Calculated properties

1. amorphous InGaZnO₄ quenched at 3 K/ps, O atom (bonded to 3 In and 1 Ga at 1.83 to 2.34 Å), sample 3, generated by quenching, no defect introduced: LAK on r²SCAN geometries (remark: such values missed their lab check; a learned potential made the glass) quadrupole coupling C_Q of ¹⁷O -2.45 MHz